DFT results

[DFT (r2SCAN)] amorphous InGaZnO4, In atom (neighbours O at 2.09, 2.09, 2.11, 2.15 and 2.29 Å; nearest metal Zn at 3.10 Å; 4.93 Å from the defect) at an O vacancy holding one H (charge 0; as H on metal; the missing O was bonded to 3 In; nearest metals In at 2.0 Å, In at 2.2 Å, In at 2.3 Å, Zn at 3.1 Å and In at 3.1 Å) (remark: a learned potential made the glass; the structure isn't a minimum in HSE06; it may ionize in a larger cell; this form is never the stable one in HSE06): N_s↑ − N_s↓ in the atom's PAW sphere = 0.003 electrons, p-orbital spin population in the atom's PAW sphere = 0.000 electrons, local d spin magnetization in the PAW sphere = 0.000 electrons
[DFT (r2SCAN)] In-Ga-Zn oxide (amorphous, 1:1:4 metal atomic ratio), Zn atom (neighbours O at 1.95, 1.97 and 1.97 Å; nearest metal Zn at 2.72 Å; 2.11 Å from the defect) at an O vacancy (charge +1; the missing O was bonded to 4 Zn; nearest metals Zn at 1.8 Å, Zn at 2.1 Å, Zn at 3.1 Å, Zn at 3.2 Å and In at 3.4 Å) (remark: a learned potential made the glass; it may ionize in a larger cell; this form is never the stable one in HSE06): N_s↑ − N_s↓ in the atom's PAW sphere = 0.054 electrons, p-orbital spin population in the atom's PAW sphere = 0.049 electrons, local d spin magnetization in the PAW sphere = 0.003 electrons
[DFT (r2SCAN)] In-Ga-Zn oxide (amorphous, 2:3:1 metal atomic ratio), In atom (neighbours O at 2.05, 2.09, 2.13, 2.15 and 2.16 Å; nearest metal Zn at 3.03 Å; 2.49 Å from the defect) at an O vacancy holding one H (charge 0; as H on metal; the missing O was bonded to 1 In and 2 Ga; nearest metals Ga at 1.8 Å, Ga at 2.0 Å, In at 2.5 Å, In at 2.6 Å and Ga at 3.5 Å) (remark: a learned potential made the glass; it may ionize in a larger cell; this form is never the stable one in HSE06): N_s↑ − N_s↓ in the atom's PAW sphere = 0.005 electrons, p-orbital spin population in the atom's PAW sphere = 0.001 electrons, local d spin magnetization in the PAW sphere = 0.000 electrons
[LAK on r2SCAN geometries] In-Ga-Zn oxide (amorphous, 1:4:1 metal atomic ratio), In atom (neighbours O at 2.10, 2.15, 2.21 and 2.58 Å; nearest metal Ga at 2.98 Å; 3.49 Å from the defect) with the most spin in its sphere at an O vacancy holding one H (charge 0; as H on metal; the missing O was bonded to 3 Ga and 1 Zn; nearest metals Ga at 1.7 Å, Ga at 1.9 Å, Ga at 2.5 Å, Zn at 2.7 Å and Ga at 3.6 Å) (remark: a learned potential made the glass; it may ionize in a larger cell; this form is never the stable one in HSE06): N_s↑ − N_s↓ in the atom's PAW sphere = 0.204 electrons, p-orbital spin population in the atom's PAW sphere = 0.067 electrons, local d spin magnetization in the PAW sphere = 0.002 electrons
[HSE06 on r2SCAN geometries] In-Ga-Zn oxide (amorphous, 2:1:2 metal atomic ratio), In atom (neighbours O at 2.10, 2.10, 2.12 and 2.13 Å; nearest metal Zn at 2.77 Å; 2.32 Å from the defect) with the most spin in its sphere at an O vacancy holding one H (charge 0; as H on metal; the missing O was bonded to 2 In and 1 Zn; nearest metals Zn at 1.8 Å, In at 2.2 Å, In at 2.3 Å, Zn at 2.9 Å and Ga at 3.5 Å) (remark: a learned potential made the glass; it may ionize in a larger cell; this form is never the stable one in HSE06): N_s↑ − N_s↓ in the atom's PAW sphere = 0.091 electrons, p-orbital spin population in the atom's PAW sphere = 0.060 electrons, local d spin magnetization in the PAW sphere = 0.017 electrons
[DFT (r2SCAN)] non-crystalline In-Ga oxide of metal composition In:Ga = 1:5, H atom (neighbours Ga at 1.72 Å (which has 4 O), In at 1.84 Å (4 O); nearest O at 2.38 and 2.42 Å) at an O vacancy with one H 3.9 Å away (charge 0; as H on metal; the missing O was bonded to 1 In and 2 Ga; the metals nearest to the vacant site are Ga at 1.8 Å, In at 1.8 Å, Ga at 2.3 Å, In at 3.3 Å and Ga at 3.5 Å) (remark: a learned potential made the glass; this form is never the stable one in HSE06): N_s↑ − N_s↓ in the atom's PAW sphere = 0.001 electrons
[LAK on r2SCAN geometries] non-crystalline Ga-Zn oxide of metal composition Ga:Zn = 2:1, Ga atom (neighbours O at 1.81, 1.88, 1.88 and 1.89 Å; nearest metal Ga at 2.88 Å; 2.05 Å from the defect) at an O vacancy (charge +1; the missing O was bonded to 2 Ga and 2 Zn; nearest metals Zn at 1.8 Å, Zn at 1.8 Å, Ga at 2.1 Å, Ga at 2.4 Å and Ga at 3.5 Å) (remark: a learned potential made the glass; this form is never the stable one in HSE06): N_s↑ − N_s↓ in the atom's PAW sphere = 0.001 electrons, p-orbital spin population in the atom's PAW sphere = -0.001 electrons, local d spin magnetization in the PAW sphere = 0.005 electrons
[HSE06 on r2SCAN geometries] amorphous In-Ga-Zn oxide (In:Ga:Zn = 3:1:1), In atom (neighbours O at 2.08, 2.13, 2.19 and 2.20 Å; nearest metal Ga at 3.05 Å; 1.87 Å from the defect) with the most spin in its sphere at an O vacancy holding one H (charge 0; as H on metal; the missing O was bonded to 2 In and 1 Zn; nearest metals In at 1.9 Å, Zn at 2.0 Å, In at 2.5 Å, Ga at 3.3 Å and In at 3.5 Å) (remark: a learned potential made the glass; it may ionize in a larger cell; this form is never the stable one in HSE06): N_s↑ − N_s↓ in the atom's PAW sphere = 0.138 electrons, p-orbital spin population in the atom's PAW sphere = 0.095 electrons, local d spin magnetization in the PAW sphere = 0.006 electrons
[HSE06 on r2SCAN geometries] In-Ga-Zn oxide (amorphous, 2:1:1 metal atomic ratio), In atom (neighbours O at 2.11, 2.18, 2.21, 2.22, 2.28 and 2.39 Å; nearest metal Zn at 3.06 Å; 5.0 Å from the defect) at an O vacancy (charge +1; the missing O was bonded to 2 In, 1 Ga and 1 Zn; nearest metals Ga at 2.2 Å, Zn at 2.2 Å, In at 2.4 Å, In at 2.7 Å and In at 3.2 Å) (remark: a learned potential made the glass; this form is never the stable one in HSE06): N_s↑ − N_s↓ in the atom's PAW sphere = 0.002 electrons, p-orbital spin population in the atom's PAW sphere = 0.001 electrons, local d spin magnetization in the PAW sphere = 0.001 electrons
[HSE06 on r2SCAN geometries] amorphous In-Ga oxide (In:Ga = 3:1), In atom (neighbours O at 2.12, 2.17, 2.18, 2.21, 2.22 and 2.32 Å; nearest metal In at 3.27 Å; 5.33 Å from the defect) at an O vacancy holding one H (charge 0; as H on metal; the missing O was bonded to 2 In and 1 Ga; nearest metals In at 2.0 Å, Ga at 2.2 Å, Ga at 2.9 Å, In at 3.3 Å and In at 3.6 Å) (remark: a learned potential made the glass; it may ionize in a larger cell; this form is never the stable one in HSE06): N_s↑ − N_s↓ in the atom's PAW sphere = 0.009 electrons, p-orbital spin population in the atom's PAW sphere = 0.002 electrons, local d spin magnetization in the PAW sphere = 0.001 electrons
[DFT (r2SCAN)] non-crystalline Ga-Zn oxide of metal composition Ga:Zn = 1:2, O atom (neighbours Ga at 1.93 Å (which has 4 O), Ga at 1.93 Å (4 O), Zn at 2.08 Å (3 O), Zn at 2.23 Å (4 O); 4.88 Å from the defect) at an O vacancy holding one H (charge 0; as H on metal; the missing O was bonded to 1 Ga and 3 Zn; nearest metals Ga at 1.7 Å, Zn at 2.0 Å, Zn at 2.8 Å, Zn at 3.1 Å and Ga at 3.5 Å) (remark: a learned potential made the glass; the structure isn't a minimum in HSE06; it may ionize in a larger cell; this form is never the stable one in HSE06): N_s↑ − N_s↓ in the atom's PAW sphere = 0.011 electrons, p-orbital spin population in the atom's PAW sphere = 0.034 electrons
[LAK on r2SCAN geometries] amorphous In-Ga-Zn oxide (In:Ga:Zn = 2:1:3), In atom (neighbours O at 2.09, 2.12, 2.18, 2.19 and 2.31 Å; H at 2.06 Å; nearest metal Zn at 3.12 Å; 2.06 Å from the defect) at an O vacancy holding one H (charge 0; as H on metal; the missing O was bonded to 1 In and 2 Zn; nearest metals Zn at 1.9 Å, In at 2.2 Å, Zn at 2.2 Å, In at 2.8 Å and Zn at 3.1 Å) (remark: a learned potential made the glass; it may ionize in a larger cell; this form is never the stable one in HSE06): N_s↑ − N_s↓ in the atom's PAW sphere = 0.003 electrons, p-orbital spin population in the atom's PAW sphere = 0.005 electrons, local d spin magnetization in the PAW sphere = 0.003 electrons